Relaxed structures from a DFT study of these cases:
- H2 adsorbed on amorphous HfO2 with 6.7 OH per nm², carrying the product of O-H* + Ru(C6H6)(chd) → O-Ru(C6H6)(chd·H)*
- the reaction Ru(C6H6)(chd·H)* + H2 → RuH(C6H6)* + chd·H2 on amorphous HfO2 with 6.7 OH per nm², carrying the product of O-H* + Ru(C6H6)(chd) → O-Ru(C6H6)(chd·H)*
- the reaction Ru(C6H6)(chd·H)* + H2 → Ru(chd·H)(H2)* + C6H6 (with the co-reactant's H-H bond parted) on amorphous HfO2 with 6.7 OH per nm², carrying the product of O-H* + Ru(C6H6)(chd) → O-Ru(C6H6)(chd·H)*
- the reaction Ru(C6H6)(chd·H)* + H2 → RuH(C6H6)(chd·H)* + H* (with that H on an atom that held the fragment) on amorphous HfO2 with 6.7 OH per nm², carrying the product of O-H* + Ru(C6H6)(chd) → O-Ru(C6H6)(chd·H)*

They can include metastable forms and reference structures, such as a clean host or a free molecule. Learned potentials proposed many of the starting structures, and made any amorphous part.

A slab (C12H28Hf28O63Ru), relaxed in r2SCAN+rVV10 with the first 49 atoms held:
132
Lattice="11.0452 0 0 -0.3012 10.8186 0 0 0 32.5" pbc="T T F"
H 3.936 6.808 6
O 4.146 7.474 6.655
H 0.503 1.544 7.021
H 2.618 3.776 7.006
O 1.034 0.885 7.479
O 1.971 3.436 7.627
H 6.892 8.544 7.691
O 1.544 9.102 7.87
O 9.528 8.735 8.066
Hf 3.057 7.979 8.209
H 4.377 10.627 8.22
O 2.018 6.307 8.3
O 4.565 9.685 8.312
O 6.901 8.256 8.61
Hf -0.088 9.996 8.558
O 10.165 4.413 8.75
Hf 2.333 1.742 8.914
O 4.261 1.958 8.916
Hf 1.026 4.792 8.981
H 6.879 6.044 8.958
O 9.872 0.572 9.287
O 6.962 5.309 9.578
O 7.57 2.533 9.751
Hf 8.725 8.243 9.782
O 1.72 0.124 9.932
Hf 5.617 9.168 10.042
O 1.548 3.061 10.13
Hf 8.717 4.309 10.109
O 3.958 7.954 10.117
Hf 5.618 2.347 10.356
O 9.403 6.454 10.39
O 10.53 9.066 10.431
O 5.564 0.263 10.567
Hf 8.797 1.012 10.78
O 7.66 9.826 10.836
O 0.983 5.385 10.872
O 5.046 4.194 10.951
O 6.887 7.56 10.973
O 9.74 2.813 11.216
Hf 6.206 5.764 11.69
O 1.466 8.172 11.661
Hf 0.732 10.249 11.7
Hf -0.152 6.857 11.828
Hf 0.517 3.438 11.92
O 7.726 4.499 11.956
O 4.279 2.08 12.061
O 6.846 1.814 12.203
Hf 3.387 7.977 12.179
O 5.192 9.052 12.168
O 9.992 0.169 12.247
O 1.014 1.498 12.363
O 4.183 6.125 12.352
Hf 5.135 0.294 12.641
O 10.289 5.044 12.596
O 2.79 10.189 12.552
Hf 7.388 8.693 12.74
Hf 4.036 3.956 12.829
O 9.416 8.102 12.808
O 2.062 4.012 13.144
O 6.754 6.893 13.474
O 6.709 10.467 13.457
Hf 7.489 3.154 13.57
O 5.81 4.305 13.608
O 0.463 9.92 13.741
O 0.402 6.881 13.928
Hf 10.802 1.065 13.986
O 8.872 1.732 14.225
O -0.062 3.163 14.229
O 3.018 8.118 14.253
O 4.483 0.066 14.541
Hf 10.247 5.175 14.579
O 3.849 2.769 14.842
O 8.303 4.714 14.82
Hf 10.177 8.614 14.765
Hf 2.282 10.096 14.77
O 7.934 8.776 14.852
H 5.79 4.924 14.952
Hf 7.893 0.148 15.11
O 1.535 1.231 15.126
O 6.605 1.923 15.081
Hf 1.884 3.333 15.105
O 3.232 5.203 15.119
Hf 7.447 6.719 15.384
Hf 1.952 6.802 15.39
O 9.616 10.543 15.411
O 9.482 6.855 15.634
O 0.751 5.055 15.837
O 5.889 5.365 15.871
O 1 8.634 15.878
Hf 4.895 1.496 16.016
H 8.971 2.431 16.203
O 3.116 10.812 16.717
O 6.231 10.777 16.691
Hf 4.231 4.717 16.92
H 6.058 9.845 16.908
O 6.782 7.601 17.071
C 9.202 2.889 17.157
O 2.365 3.578 17.213
H 7.367 4.041 17.155
O 2.908 6.517 17.241
H 2.756 0.196 17.385
H -0.001 1.793 17.432
O 4.985 2.921 17.401
H 1.678 4.233 17.409
H 6.175 7.092 17.631
C 8.297 3.859 17.683
C 10.377 2.547 17.836
H 3.035 7.054 18.025
H 8.067 9.922 18.531
O 4.956 5.6 18.606
H 7.111 1.416 18.658
C 8.591 4.527 18.88
H 5.765 10.015 19.04
C 10.614 3.129 19.108
H 5.484 4.972 19.108
Ru 8.631 2.284 19.241
H 7.916 5.282 19.263
H 5.628 1.621 19.53
C 9.729 4.121 19.621
C 7.863 10.091 19.591
C 6.611 1.19 19.721
H 0.429 2.82 19.689
C 6.404 10.478 19.789
C 9.084 0.347 20.143
H 8.088 9.143 20.093
H 10.137 0.085 20.177
H 9.925 4.554 20.595
C 7.346 1.842 20.83
H 6.046 10.17 20.776
C 8.614 1.269 21.123
H 6.886 2.596 21.456
H 9.236 1.665 21.918

A slab (C6H20Hf28O63Ru), relaxed in r2SCAN+rVV10 with the first 49 atoms held:
118
Lattice="11.0452 0 0 -0.3012 10.8186 0 0 0 32.5" pbc="T T F"
H 3.936 6.808 6
O 4.146 7.474 6.655
H 0.503 1.544 7.021
H 2.618 3.776 7.006
O 1.034 0.885 7.479
O 1.971 3.436 7.627
H 6.892 8.544 7.691
O 1.544 9.102 7.87
O 9.528 8.735 8.066
Hf 3.057 7.979 8.209
H 4.377 10.627 8.22
O 2.018 6.307 8.3
O 4.565 9.685 8.312
O 6.901 8.256 8.61
Hf -0.088 9.996 8.558
O 10.165 4.413 8.75
Hf 2.333 1.742 8.914
O 4.261 1.958 8.916
Hf 1.026 4.792 8.981
H 6.879 6.044 8.958
O 9.872 0.572 9.287
O 6.962 5.309 9.578
O 7.57 2.533 9.751
Hf 8.725 8.243 9.782
O 1.72 0.124 9.932
Hf 5.617 9.168 10.042
O 1.548 3.061 10.13
Hf 8.717 4.309 10.109
O 3.958 7.954 10.117
Hf 5.618 2.347 10.356
O 9.403 6.454 10.39
O 10.53 9.066 10.431
O 5.564 0.263 10.567
Hf 8.797 1.012 10.78
O 7.66 9.826 10.836
O 0.983 5.385 10.872
O 5.046 4.194 10.951
O 6.887 7.56 10.973
O 9.74 2.813 11.216
Hf 6.206 5.764 11.69
O 1.466 8.172 11.661
Hf 0.732 10.249 11.7
Hf -0.152 6.857 11.828
Hf 0.517 3.438 11.92
O 7.726 4.499 11.956
O 4.279 2.08 12.061
O 6.846 1.814 12.203
Hf 3.387 7.977 12.179
O 5.192 9.052 12.168
O 9.959 0.163 12.264
O 0.984 1.479 12.342
O 4.176 6.115 12.334
O 2.801 10.183 12.549
Hf 5.133 0.297 12.642
O 10.296 5.038 12.594
Hf 7.386 8.694 12.734
Hf 4.032 3.994 12.787
O 9.413 8.093 12.788
O 2.086 3.891 13.154
O 6.741 6.882 13.46
O 6.694 10.462 13.458
Hf 7.486 3.124 13.598
O 5.789 4.25 13.612
O 0.459 9.913 13.731
O 0.397 6.874 13.914
Hf 10.792 1.066 13.991
O -0.063 3.156 14.228
O 3.025 8.129 14.244
O 8.869 1.738 14.259
O 4.424 0.208 14.538
Hf 10.245 5.155 14.578
O 8.301 4.691 14.826
Hf 10.171 8.602 14.751
O 7.945 8.757 14.824
Hf 2.266 10.114 14.765
H 5.814 4.877 14.913
O 3.213 5.22 15.003
Hf 7.907 0.116 15.109
O 1.562 1.226 15.084
O 6.597 1.874 15.142
O 3.899 2.846 15.218
Hf 1.882 3.321 15.151
Hf 7.441 6.699 15.363
Hf 1.936 6.817 15.365
O 9.627 10.522 15.401
O 9.478 6.84 15.621
O 0.76 5.048 15.821
O 5.897 5.332 15.829
O 0.991 8.629 15.86
Hf 4.951 1.368 16.147
O 6.206 10.555 16.568
O 3.123 10.709 16.72
H 8.499 3.196 16.775
Hf 4.197 4.717 16.786
H 6.121 9.625 16.851
O 6.719 7.587 17.009
O 2.384 3.588 17.234
O 2.943 6.498 17.157
H 2.527 10.747 17.472
O 5.072 2.932 17.553
H 1.709 4.163 17.611
H 6.09 7.097 17.563
C 8.375 3.167 17.854
H 8.951 1.07 18.041
H 7.859 5.293 18.013
H 3.153 6.952 17.976
C 7.994 4.36 18.546
O 4.882 5.633 18.475
H 6.05 1.03 18.556
C 8.618 1.955 18.57
Ru 6.575 2.539 18.75
H 5.482 5.098 19.001
C 8.287 1.877 19.941
C 7.629 4.264 19.883
H 7.222 5.127 20.397
H 8.358 0.935 20.468
C 7.688 2.998 20.555
H 7.31 2.913 21.566

A slab (C6H20Hf28O63Ru), relaxed in r2SCAN+rVV10 with the first 49 atoms held:
118
Lattice="11.0452 0 0 -0.3012 10.8186 0 0 0 32.5" pbc="T T F"
H 3.936 6.808 6
O 4.146 7.474 6.655
H 0.503 1.544 7.021
H 2.618 3.776 7.006
O 1.034 0.885 7.479
O 1.971 3.436 7.627
H 6.892 8.544 7.691
O 1.544 9.102 7.87
O 9.528 8.735 8.066
Hf 3.057 7.979 8.209
H 4.377 10.627 8.22
O 2.018 6.307 8.3
O 4.565 9.685 8.312
O 6.901 8.256 8.61
Hf -0.088 9.996 8.558
O 10.165 4.413 8.75
Hf 2.333 1.742 8.914
O 4.261 1.958 8.916
Hf 1.026 4.792 8.981
H 6.879 6.044 8.958
O 9.872 0.572 9.287
O 6.962 5.309 9.578
O 7.57 2.533 9.751
Hf 8.725 8.243 9.782
O 1.72 0.124 9.932
Hf 5.617 9.168 10.042
O 1.548 3.061 10.13
Hf 8.717 4.309 10.109
O 3.958 7.954 10.117
Hf 5.618 2.347 10.356
O 9.403 6.454 10.39
O 10.53 9.066 10.431
O 5.564 0.263 10.567
Hf 8.797 1.012 10.78
O 7.66 9.826 10.836
O 0.983 5.385 10.872
O 5.046 4.194 10.951
O 6.887 7.56 10.973
O 9.74 2.813 11.216
Hf 6.206 5.764 11.69
O 1.466 8.172 11.661
Hf 0.732 10.249 11.7
Hf -0.152 6.857 11.828
Hf 0.517 3.438 11.92
O 7.726 4.499 11.956
O 4.279 2.08 12.061
O 6.846 1.814 12.203
Hf 3.387 7.977 12.179
O 5.192 9.052 12.168
O 9.959 0.161 12.264
O 0.983 1.477 12.341
O 4.174 6.115 12.334
Hf 5.147 0.3 12.644
O 10.295 5.04 12.594
O 2.797 10.181 12.552
Hf 7.388 8.695 12.74
Hf 4.03 3.992 12.789
O 9.415 8.092 12.802
O 2.081 3.889 13.143
O 6.746 6.888 13.463
O 6.698 10.458 13.477
Hf 7.487 3.129 13.6
O 5.793 4.271 13.606
O 0.461 9.906 13.734
O 0.407 6.869 13.916
Hf 10.789 1.058 13.987
O -0.074 3.155 14.218
O 3.029 8.116 14.248
O 8.868 1.732 14.266
O 4.443 0.159 14.536
Hf 10.238 5.158 14.577
O 8.294 4.704 14.817
Hf 10.174 8.603 14.758
O 7.94 8.761 14.842
Hf 2.275 10.105 14.762
H 5.804 4.934 14.874
O 3.201 5.198 14.985
Hf 7.906 0.133 15.129
O 1.564 1.225 15.075
O 6.582 1.874 15.083
Hf 1.854 3.315 15.131
O 3.892 2.862 15.163
Hf 7.446 6.709 15.375
Hf 1.942 6.804 15.368
O 9.626 10.52 15.394
O 9.487 6.842 15.626
O 0.756 5.046 15.821
O 5.868 5.382 15.804
O 1.007 8.614 15.869
Hf 4.944 1.397 16.121
Hf 4.217 4.608 16.711
O 3.122 10.736 16.719
O 6.249 10.717 16.708
H 8.554 2.996 16.819
O 6.761 7.603 17.037
H 6.139 9.797 17.005
O 2.373 3.571 17.209
O 2.999 6.429 17.177
H 2.804 0.021 17.447
O 5.116 2.889 17.468
H 1.695 4.156 17.569
H 8.721 5.337 17.629
H 6.221 7.058 17.627
C 8.386 3.22 17.868
H 3.2 7.044 17.884
C 8.447 4.537 18.307
H 7.81 1.18 18.412
O 5.129 5.344 18.498
C 7.958 2.191 18.771
Ru 6.393 3.661 18.948
H 4.589 5.487 19.278
C 8.041 4.851 19.644
H 5.19 3.282 19.931
H 7.969 5.89 19.943
C 7.716 2.48 20.134
C 7.761 3.832 20.586
H 7.408 1.688 20.804
H 7.5 4.085 21.604

A slab (C12H30Hf28O63Ru), relaxed in r2SCAN+rVV10 with the first 49 atoms held:
134
Lattice="11.0452 0 0 -0.3012 10.8186 0 0 0 32.5" pbc="T T F"
H 3.936 6.808 6
O 4.147 7.473 6.655
H 0.503 1.544 7.021
H 2.618 3.776 7.005
O 1.034 0.885 7.479
O 1.971 3.436 7.627
H 6.892 8.544 7.691
O 1.544 9.102 7.869
O 9.528 8.735 8.066
Hf 3.057 7.979 8.209
H 4.377 10.627 8.22
O 2.018 6.307 8.3
O 4.565 9.685 8.312
O 6.901 8.257 8.61
Hf -0.088 9.996 8.559
O 10.165 4.413 8.75
Hf 2.333 1.742 8.914
O 4.261 1.958 8.916
Hf 1.026 4.792 8.981
H 6.879 6.044 8.958
O 9.872 0.572 9.287
O 6.962 5.309 9.578
O 7.571 2.533 9.751
Hf 8.725 8.243 9.782
O 1.72 0.124 9.932
Hf 5.617 9.168 10.042
O 1.548 3.061 10.13
Hf 8.717 4.309 10.109
O 3.958 7.954 10.117
Hf 5.618 2.347 10.356
O 9.403 6.454 10.389
O 10.53 9.066 10.431
O 5.564 0.263 10.567
Hf 8.797 1.012 10.78
O 7.66 9.826 10.836
O 0.983 5.385 10.872
O 5.046 4.194 10.951
O 6.887 7.56 10.973
O 9.74 2.813 11.216
Hf 6.206 5.764 11.69
O 1.466 8.172 11.661
Hf 0.733 10.249 11.7
Hf -0.152 6.857 11.828
Hf 0.517 3.438 11.92
O 7.726 4.499 11.956
O 4.279 2.079 12.061
O 6.846 1.814 12.203
Hf 3.387 7.977 12.179
O 5.192 9.052 12.168
O 9.955 0.164 12.267
O 0.981 1.477 12.341
O 4.174 6.112 12.331
O 2.803 10.179 12.55
Hf 5.141 0.3 12.644
O 10.295 5.036 12.594
Hf 7.387 8.693 12.738
Hf 4.027 4.002 12.776
O 9.412 8.09 12.794
O 2.087 3.873 13.155
O 6.737 6.882 13.461
O 6.694 10.459 13.47
Hf 7.485 3.126 13.594
O 5.781 4.239 13.609
O 0.459 9.91 13.73
O 0.403 6.865 13.914
Hf 10.794 1.063 13.994
O -0.068 3.154 14.233
O 3.033 8.114 14.242
O 8.863 1.728 14.27
O 4.437 0.207 14.534
Hf 10.238 5.153 14.58
Hf 2.282 10.103 14.749
O 8.291 4.69 14.822
Hf 10.182 8.596 14.757
O 7.936 8.759 14.835
H 5.796 4.887 14.912
O 3.212 5.177 15.012
Hf 7.905 0.118 15.121
O 1.57 1.222 15.081
O 6.585 1.876 15.123
Hf 1.875 3.327 15.16
O 3.898 2.841 15.279
Hf 7.436 6.703 15.368
Hf 1.955 6.795 15.372
O 9.627 10.517 15.406
O 9.472 6.838 15.617
O 0.753 5.049 15.824
O 5.883 5.332 15.829
O 0.994 8.612 15.859
Hf 4.954 1.383 16.161
H 8.059 2.818 16.609
O 3.148 10.639 16.681
O 6.253 10.662 16.69
Hf 4.223 4.634 16.818
O 6.725 7.579 17.025
H 6.141 9.732 16.961
O 2.958 6.451 17.161
O 2.343 3.592 17.253
H 2.556 10.62 17.438
H 0.536 0.346 17.608
O 5.087 2.853 17.635
H 1.673 4.208 17.576
H 7.561 4.998 17.642
H 6.101 7.075 17.574
C 8.153 2.906 17.683
H 8.661 0.828 18.038
H 3.2 6.911 17.967
H 0.665 0.539 18.318
C 7.873 4.177 18.271
H 3.672 1.33 18.55
C 8.453 1.797 18.472
O 4.916 5.606 18.472
H 5.451 5.061 19.061
Ru 6.467 2.691 19.262
H 3.415 3.833 19.495
C 3.782 1.008 19.585
C 7.947 4.355 19.655
H 3.103 10.8 19.652
C 8.374 1.939 19.886
H 5.749 0.057 20.02
C 5.23 1.012 20.034
H 1.921 2.006 20.03
H 7.757 5.328 20.092
C 2.936 1.954 20.431
H 8.512 1.074 20.524
C 8.178 3.223 20.475
C 3.563 3.342 20.455
C 5.031 3.251 20.822
C 5.606 1.959 21.024
H 3.064 3.973 21.199
H 5.411 4.058 21.445
H 2.875 1.566 21.454
H 8.152 3.323 21.553
H 6.351 1.75 21.785

A slab (C12H30Hf28O63Ru), relaxed in r2SCAN+rVV10 with the first 49 atoms held:
134
Lattice="11.0452 0 0 -0.3012 10.8186 0 0 0 32.5" pbc="T T F"
H 3.936 6.808 6
O 4.147 7.473 6.655
H 0.503 1.544 7.021
H 2.618 3.776 7.005
O 1.034 0.885 7.479
O 1.971 3.436 7.627
H 6.892 8.544 7.691
O 1.544 9.102 7.869
O 9.528 8.735 8.066
Hf 3.057 7.979 8.209
H 4.377 10.627 8.22
O 2.018 6.307 8.3
O 4.565 9.685 8.312
O 6.901 8.257 8.61
Hf -0.088 9.996 8.559
O 10.165 4.413 8.75
Hf 2.333 1.742 8.914
O 4.261 1.958 8.916
Hf 1.026 4.792 8.981
H 6.879 6.044 8.958
O 9.872 0.572 9.287
O 6.962 5.309 9.578
O 7.571 2.533 9.751
Hf 8.725 8.243 9.782
O 1.72 0.124 9.932
Hf 5.617 9.168 10.042
O 1.548 3.061 10.13
Hf 8.717 4.309 10.109
O 3.958 7.954 10.117
Hf 5.618 2.347 10.356
O 9.403 6.454 10.389
O 10.53 9.066 10.431
O 5.564 0.263 10.567
Hf 8.797 1.012 10.78
O 7.66 9.826 10.836
O 0.983 5.385 10.872
O 5.046 4.194 10.951
O 6.887 7.56 10.973
O 9.74 2.813 11.216
Hf 6.206 5.764 11.69
O 1.466 8.172 11.661
Hf 0.733 10.249 11.7
Hf -0.152 6.857 11.828
Hf 0.517 3.438 11.92
O 7.726 4.499 11.956
O 4.279 2.079 12.061
O 6.846 1.814 12.203
Hf 3.387 7.977 12.179
O 5.192 9.052 12.168
O 9.96 0.162 12.259
O 0.981 1.478 12.343
O 4.175 6.111 12.331
O 2.796 10.17 12.541
Hf 5.153 0.299 12.635
O 10.303 5.037 12.598
Hf 7.385 8.699 12.747
Hf 4.022 4.006 12.766
O 9.408 8.089 12.795
O 2.087 3.862 13.167
O 6.729 6.886 13.466
O 6.694 10.46 13.496
Hf 7.48 3.122 13.603
O 5.768 4.225 13.617
O 0.451 9.903 13.73
O 0.4 6.869 13.919
Hf 10.788 1.061 13.989
O -0.073 3.154 14.241
O 3.027 8.113 14.242
O 8.859 1.724 14.254
O 4.399 0.2 14.512
Hf 10.238 5.156 14.585
O 8.284 4.708 14.773
Hf 10.167 8.591 14.76
O 7.944 8.755 14.84
Hf 2.25 10.088 14.757
H 5.808 4.856 14.925
O 3.219 5.184 15.013
O 1.557 1.222 15.09
O 6.585 1.859 15.131
Hf 7.911 0.119 15.161
Hf 1.868 3.326 15.174
O 3.892 2.84 15.334
Hf 7.428 6.695 15.37
Hf 1.952 6.796 15.377
O 9.632 10.517 15.397
O 9.466 6.834 15.625
O 0.767 5.055 15.822
O 5.9 5.298 15.845
O 0.998 8.611 15.862
Hf 4.942 1.308 16.109
H 9.111 2.813 16.25
O 6.14 10.55 16.583
O 3.119 10.652 16.704
Hf 4.212 4.643 16.808
H 6.055 9.611 16.847
O 6.639 7.624 16.963
O 3.014 6.465 17.151
C 9.316 3.116 17.269
O 2.373 3.581 17.266
H 7.555 4.38 17.375
H 0.012 1.83 17.463
H 2.543 10.642 17.473
O 5.134 2.808 17.604
H 6.088 7.099 17.564
H 1.701 4.139 17.675
C 8.409 3.992 17.919
C 10.406 2.544 17.955
H 3.201 6.909 17.982
H 7.754 1.16 18.083
H 5.916 2.794 18.182
H 7.878 9.75 18.433
O 4.931 5.495 18.507
H 5.636 0.571 18.839
Ru 8.549 2.1 19.087
H 5.452 4.983 19.128
C 10.609 2.893 19.322
C 8.639 4.341 19.276
H 5.756 9.086 19.399
C 7.793 9.809 19.518
H 7.962 5.022 19.779
C 5.961 0.384 19.863
H 0.382 2.444 19.871
H 8.255 8.888 19.897
C 9.776 3.847 19.952
C 6.329 9.829 19.962
C 8.847 0.181 20.087
H 9.586 10.813 20.342
C 6.869 1.493 20.381
H 5.047 0.373 20.47
C 8.148 1.124 20.899
H 6.358 2.311 20.885
H 9.947 4.11 20.988
H 6.299 9.524 21.014
H 8.608 1.632 21.741

A slab (C12H28Hf28O63Ru), relaxed in r2SCAN+rVV10 with the first 49 atoms held:
132
Lattice="11.0452 0 0 -0.3012 10.8186 0 0 0 32.5" pbc="T T F"
H 3.936 6.808 6
O 4.146 7.474 6.655
H 0.503 1.544 7.021
H 2.618 3.776 7.006
O 1.034 0.885 7.479
O 1.971 3.436 7.627
H 6.892 8.544 7.691
O 1.544 9.102 7.87
O 9.528 8.735 8.066
Hf 3.057 7.979 8.209
H 4.377 10.627 8.22
O 2.018 6.307 8.3
O 4.565 9.685 8.312
O 6.901 8.256 8.61
Hf -0.088 9.996 8.558
O 10.165 4.413 8.75
Hf 2.333 1.742 8.914
O 4.261 1.958 8.916
Hf 1.026 4.792 8.981
H 6.879 6.044 8.958
O 9.872 0.572 9.287
O 6.962 5.309 9.578
O 7.57 2.533 9.751
Hf 8.725 8.243 9.782
O 1.72 0.124 9.932
Hf 5.617 9.168 10.042
O 1.548 3.061 10.13
Hf 8.717 4.309 10.109
O 3.958 7.954 10.117
Hf 5.618 2.347 10.356
O 9.403 6.454 10.39
O 10.53 9.066 10.431
O 5.564 0.263 10.567
Hf 8.797 1.012 10.78
O 7.66 9.826 10.836
O 0.983 5.385 10.872
O 5.046 4.194 10.951
O 6.887 7.56 10.973
O 9.74 2.813 11.216
Hf 6.206 5.764 11.69
O 1.466 8.172 11.661
Hf 0.732 10.249 11.7
Hf -0.152 6.857 11.828
Hf 0.517 3.438 11.92
O 7.726 4.499 11.956
O 4.279 2.08 12.061
O 6.846 1.814 12.203
Hf 3.387 7.977 12.179
O 5.192 9.052 12.168
O 9.955 0.164 12.267
O 0.98 1.476 12.341
O 4.173 6.112 12.329
Hf 5.14 0.301 12.645
O 10.295 5.036 12.594
O 2.804 10.179 12.55
Hf 7.387 8.693 12.738
Hf 4.026 4.003 12.773
O 9.411 8.09 12.795
O 2.087 3.869 13.154
O 6.736 6.881 13.459
O 6.694 10.459 13.471
Hf 7.484 3.126 13.594
O 5.779 4.238 13.609
O 0.459 9.908 13.73
O 0.404 6.864 13.913
Hf 10.795 1.062 13.996
O -0.068 3.154 14.234
O 3.034 8.113 14.241
O 8.863 1.729 14.271
O 4.437 0.207 14.536
Hf 10.238 5.153 14.58
O 8.29 4.691 14.821
Hf 10.182 8.595 14.758
O 7.934 8.757 14.836
Hf 2.281 10.103 14.75
H 5.792 4.889 14.909
O 3.212 5.171 15.01
Hf 7.907 0.117 15.121
O 1.573 1.222 15.077
O 6.585 1.875 15.123
Hf 1.875 3.327 15.161
O 3.899 2.839 15.293
Hf 7.436 6.702 15.368
Hf 1.957 6.792 15.37
O 9.625 10.515 15.402
O 9.473 6.837 15.617
O 0.753 5.049 15.824
O 5.879 5.334 15.826
O 0.996 8.608 15.858
Hf 4.959 1.38 16.165
H 8.083 2.788 16.601
O 3.151 10.631 16.681
O 6.263 10.667 16.699
Hf 4.225 4.625 16.819
O 6.729 7.571 17.029
H 6.154 9.738 16.974
O 2.964 6.448 17.157
O 2.341 3.593 17.255
H 2.577 10.579 17.45
O 5.1 2.845 17.642
H 1.675 4.212 17.579
H 7.536 4.981 17.568
H 6.102 7.067 17.576
C 8.177 2.91 17.672
H 3.207 6.902 17.966
H 8.727 0.855 18.085
C 7.873 4.192 18.223
C 8.502 1.832 18.494
O 4.91 5.595 18.476
H 3.769 1.236 18.569
H 5.441 5.048 19.067
Ru 6.502 2.707 19.262
H 3.419 3.745 19.466
C 3.882 0.937 19.611
C 7.946 4.416 19.599
H 3.24 10.719 19.693
C 8.426 2.017 19.902
H 1.985 1.878 20.027
H 7.737 5.399 20.004
H 5.88 0.068 20.066
C 5.327 1.004 20.063
C 2.999 1.869 20.434
C 3.579 3.279 20.438
C 8.198 3.313 20.452
H 8.584 1.176 20.567
C 5.047 3.246 20.813
C 5.666 1.979 21.038
H 3.054 3.905 21.167
H 5.396 4.077 21.423
H 2.946 1.498 21.464
H 8.171 3.444 21.528
H 6.416 1.811 21.803
